NaMnAlO4 (Pmmn, orthorhombic)
functional: a learned potential, on a structure that the potential relaxed and DFT didn't
volume by a learned potential, on a structure that it relaxed and DFT didn't: 10.94 Å³ per atom
formation energy by a learned potential, on a structure that it relaxed and DFT didn't: -2.511 eV per atom
energy above rivals by a learned potential, on a structure that it relaxed and DFT didn't: -3 meV per atom

Na2Mg5Al18O32F2 (R-3m, rhombohedral)
functional: a learned potential, on a structure that the potential relaxed and DFT didn't
volume by a learned potential, on a structure that it relaxed and DFT didn't: 10.39 Å³ per atom
formation energy by a learned potential, on a structure that it relaxed and DFT didn't: -3.387 eV per atom
energy above rivals by a learned potential, on a structure that it relaxed and DFT didn't: 33 meV per atom

lutetium tritelluride (P3m1, trigonal)
functional: a learned potential, on a structure that the potential relaxed and DFT didn't
volume by a learned potential, on a structure that it relaxed and DFT didn't: 32.25 Å³ per atom
formation energy by a learned potential, on a structure that it relaxed and DFT didn't: -0.746 eV per atom
energy above rivals by a learned potential, on a structure that it relaxed and DFT didn't: 243 meV per atom

Nb16Si15C (Pmm2, orthorhombic)
functional: a learned potential, on a structure that the potential relaxed and DFT didn't
volume by a learned potential, on a structure that it relaxed and DFT didn't: 15.10 Å³ per atom
formation energy by a learned potential, on a structure that it relaxed and DFT didn't: -0.544 eV per atom
energy above rivals by a learned potential, on a structure that it relaxed and DFT didn't: 121 meV per atom

LiCa2YSeS3 (Pnma, orthorhombic)
functional: a learned potential, on a structure that the potential relaxed and DFT didn't
volume by a learned potential, on a structure that it relaxed and DFT didn't: 22.51 Å³ per atom
formation energy by a learned potential, on a structure that it relaxed and DFT didn't: -2.253 eV per atom
energy above rivals by a learned potential, on a structure that it relaxed and DFT didn't: 25 meV per atom

Zr6SeS2 (P6_3/mcm, hexagonal)
functional: a learned potential, on a structure that the potential relaxed and DFT didn't
volume by a learned potential, on a structure that it relaxed and DFT didn't: 20.42 Å³ per atom
formation energy by a learned potential, on a structure that it relaxed and DFT didn't: -1.166 eV per atom
energy above rivals by a learned potential, on a structure that it relaxed and DFT didn't: 39 meV per atom

Au2Ti4N3 (P-3m1, trigonal)
functional: a learned potential, on a structure that the potential relaxed and DFT didn't
volume by a learned potential, on a structure that it relaxed and DFT didn't: 11.87 Å³ per atom
formation energy by a learned potential, on a structure that it relaxed and DFT didn't: -1.294 eV per atom
energy above rivals by a learned potential, on a structure that it relaxed and DFT didn't: 54 meV per atom

AlHf2SiSe2 (P-4m2, tetragonal)
functional: a learned potential, on a structure that the potential relaxed and DFT didn't
volume by a learned potential, on a structure that it relaxed and DFT didn't: 18.32 Å³ per atom
formation energy by a learned potential, on a structure that it relaxed and DFT didn't: -1.070 eV per atom
energy above rivals by a learned potential, on a structure that it relaxed and DFT didn't: 23 meV per atom

V3OsN (Im-3, cubic)
functional: a learned potential, on a structure that the potential relaxed and DFT didn't
volume by a learned potential, on a structure that it relaxed and DFT didn't: 11.91 Å³ per atom
formation energy by a learned potential, on a structure that it relaxed and DFT didn't: -0.576 eV per atom
energy above rivals by a learned potential, on a structure that it relaxed and DFT didn't: 145 meV per atom

GaTi4O3 (P-3m1)
functional: a learned potential, on a structure that the potential relaxed and DFT didn't
volume by a learned potential, on a structure that it relaxed and DFT didn't: 12.91 Å³ per atom
formation energy by a learned potential, on a structure that it relaxed and DFT didn't: -1.910 eV per atom
energy above rivals by a learned potential, on a structure that it relaxed and DFT didn't: 296 meV per atom

BaV2P2N (P4/mmm, tetragonal)
functional: a learned potential, on a structure that the potential relaxed and DFT didn't
volume by a learned potential, on a structure that it relaxed and DFT didn't: 16.91 Å³ per atom
formation energy by a learned potential, on a structure that it relaxed and DFT didn't: -1.000 eV per atom
energy above rivals by a learned potential, on a structure that it relaxed and DFT didn't: 85 meV per atom

beryllium selenide (Pmmn, orthorhombic)
functional: a learned potential, on a structure that the potential relaxed and DFT didn't
volume by a learned potential, on a structure that it relaxed and DFT didn't: 17.50 Å³ per atom
formation energy by a learned potential, on a structure that it relaxed and DFT didn't: -0.953 eV per atom
energy above rivals by a learned potential, on a structure that it relaxed and DFT didn't: 83 meV per atom

KZr6C2 (P-3m1)
functional: a learned potential, on a structure that the potential relaxed and DFT didn't
volume by a learned potential, on a structure that it relaxed and DFT didn't: 20.99 Å³ per atom
formation energy by a learned potential, on a structure that it relaxed and DFT didn't: -0.354 eV per atom
energy above rivals by a learned potential, on a structure that it relaxed and DFT didn't: 149 meV per atom

Ni3In2Ga (P6/mmm)
functional: a learned potential, on a structure that the potential relaxed and DFT didn't
volume by a learned potential, on a structure that it relaxed and DFT didn't: 16.07 Å³ per atom
formation energy by a learned potential, on a structure that it relaxed and DFT didn't: -0.270 eV per atom
energy above rivals by a learned potential, on a structure that it relaxed and DFT didn't: 65 meV per atom

ScTi5N4 (Pmmm)
functional: a learned potential, on a structure that the potential relaxed and DFT didn't
volume by a learned potential, on a structure that it relaxed and DFT didn't: 11.70 Å³ per atom
formation energy by a learned potential, on a structure that it relaxed and DFT didn't: -1.561 eV per atom
energy above rivals by a learned potential, on a structure that it relaxed and DFT didn't: 35 meV per atom

Pt3B (R-3m, rhombohedral)
functional: a learned potential, on a structure that the potential relaxed and DFT didn't
volume by a learned potential, on a structure that it relaxed and DFT didn't: 13.06 Å³ per atom
formation energy by a learned potential, on a structure that it relaxed and DFT didn't: -0.102 eV per atom
energy above rivals by a learned potential, on a structure that it relaxed and DFT didn't: 53 meV per atom

Sr3MoO6 (R-3)
functional: a learned potential, on a structure that the potential relaxed and DFT didn't
volume by a learned potential, on a structure that it relaxed and DFT didn't: 14.62 Å³ per atom
formation energy by a learned potential, on a structure that it relaxed and DFT didn't: -2.846 eV per atom
energy above rivals by a learned potential, on a structure that it relaxed and DFT didn't: 38 meV per atom

Ti5V4N11 (P-3m1)
functional: a learned potential, on a structure that the potential relaxed and DFT didn't
volume by a learned potential, on a structure that it relaxed and DFT didn't: 9.75 Å³ per atom
formation energy by a learned potential, on a structure that it relaxed and DFT didn't: -1.115 eV per atom
energy above rivals by a learned potential, on a structure that it relaxed and DFT didn't: 268 meV per atom

HfZr2Se (P4_2/n, tetragonal)
functional: a learned potential, on a structure that the potential relaxed and DFT didn't
volume by a learned potential, on a structure that it relaxed and DFT didn't: 19.98 Å³ per atom
formation energy by a learned potential, on a structure that it relaxed and DFT didn't: -0.739 eV per atom
energy above rivals by a learned potential, on a structure that it relaxed and DFT didn't: 73 meV per atom

AgSr7Pd8F48 (P-1)
functional: a learned potential, on a structure that the potential relaxed and DFT didn't
volume by a learned potential, on a structure that it relaxed and DFT didn't: 14.28 Å³ per atom
formation energy by a learned potential, on a structure that it relaxed and DFT didn't: -2.258 eV per atom
energy above rivals by a learned potential, on a structure that it relaxed and DFT didn't: 31 meV per atom

ZrInBi (P4/nmm, tetragonal)
functional: a learned potential, on a structure that the potential relaxed and DFT didn't
volume by a learned potential, on a structure that it relaxed and DFT didn't: 25.21 Å³ per atom
formation energy by a learned potential, on a structure that it relaxed and DFT didn't: -0.256 eV per atom
energy above rivals by a learned potential, on a structure that it relaxed and DFT didn't: 123 meV per atom

Ni3Os2Al6 (Immm)
functional: a learned potential, on a structure that the potential relaxed and DFT didn't
volume by a learned potential, on a structure that it relaxed and DFT didn't: 13.29 Å³ per atom
formation energy by a learned potential, on a structure that it relaxed and DFT didn't: -0.551 eV per atom
energy above rivals by a learned potential, on a structure that it relaxed and DFT didn't: 65 meV per atom

Ti6Os4Be13 (Im-3)
functional: a learned potential, on a structure that the potential relaxed and DFT didn't
volume by a learned potential, on a structure that it relaxed and DFT didn't: 11.79 Å³ per atom
formation energy by a learned potential, on a structure that it relaxed and DFT didn't: -0.065 eV per atom
energy above rivals by a learned potential, on a structure that it relaxed and DFT didn't: 422 meV per atom

LiPb3SiS4Br3 (P6_3, hexagonal)
functional: a learned potential, on a structure that the potential relaxed and DFT didn't
volume by a learned potential, on a structure that it relaxed and DFT didn't: 24.68 Å³ per atom
formation energy by a learned potential, on a structure that it relaxed and DFT didn't: -0.925 eV per atom
energy above rivals by a learned potential, on a structure that it relaxed and DFT didn't: -11 meV per atom

LiNi2Si (P4/mmm)
functional: a learned potential, on a structure that the potential relaxed and DFT didn't
volume by a learned potential, on a structure that it relaxed and DFT didn't: 11.37 Å³ per atom
formation energy by a learned potential, on a structure that it relaxed and DFT didn't: -0.320 eV per atom
energy above rivals by a learned potential, on a structure that it relaxed and DFT didn't: 166 meV per atom

MgZr (P63/mmc)
functional: a learned potential, on a structure that the potential relaxed and DFT didn't
volume by a learned potential, on a structure that it relaxed and DFT didn't: 22.06 Å³ per atom
formation energy by a learned potential, on a structure that it relaxed and DFT didn't: 0.206 eV per atom
energy above rivals by a learned potential, on a structure that it relaxed and DFT didn't: 213 meV per atom

Ti4Cu3Pb2 (I4/mmm, tetragonal)
functional: a learned potential, on a structure that the potential relaxed and DFT didn't
volume by a learned potential, on a structure that it relaxed and DFT didn't: 17.92 Å³ per atom
formation energy by a learned potential, on a structure that it relaxed and DFT didn't: 0.000 eV per atom
energy above rivals by a learned potential, on a structure that it relaxed and DFT didn't: 120 meV per atom

Ta19C20 (P4/m, tetragonal)
functional: a learned potential, on a structure that the potential relaxed and DFT didn't
volume by a learned potential, on a structure that it relaxed and DFT didn't: 11.21 Å³ per atom
formation energy by a learned potential, on a structure that it relaxed and DFT didn't: -0.649 eV per atom
energy above rivals by a learned potential, on a structure that it relaxed and DFT didn't: 69 meV per atom

Mn2InN (P6_3/mmc, hexagonal)
functional: a learned potential, on a structure that the potential relaxed and DFT didn't
volume by a learned potential, on a structure that it relaxed and DFT didn't: 14.23 Å³ per atom
formation energy by a learned potential, on a structure that it relaxed and DFT didn't: -0.193 eV per atom
energy above rivals by a learned potential, on a structure that it relaxed and DFT didn't: 41 meV per atom

BiZnTaO6 (P4_2nm, tetragonal)
functional: a learned potential, on a structure that the potential relaxed and DFT didn't
volume by a learned potential, on a structure that it relaxed and DFT didn't: 11.96 Å³ per atom
formation energy by a learned potential, on a structure that it relaxed and DFT didn't: -1.903 eV per atom
energy above rivals by a learned potential, on a structure that it relaxed and DFT didn't: 91 meV per atom

Ca3La2Ni6 (R-3m, rhombohedral)
functional: a learned potential, on a structure that the potential relaxed and DFT didn't
volume by a learned potential, on a structure that it relaxed and DFT didn't: 23.49 Å³ per atom
formation energy by a learned potential, on a structure that it relaxed and DFT didn't: -0.187 eV per atom
energy above rivals by a learned potential, on a structure that it relaxed and DFT didn't: 36 meV per atom

HfNb11Si11B (Imm2, orthorhombic)
functional: a learned potential, on a structure that the potential relaxed and DFT didn't
volume by a learned potential, on a structure that it relaxed and DFT didn't: 15.00 Å³ per atom
formation energy by a learned potential, on a structure that it relaxed and DFT didn't: -0.603 eV per atom
energy above rivals by a learned potential, on a structure that it relaxed and DFT didn't: 97 meV per atom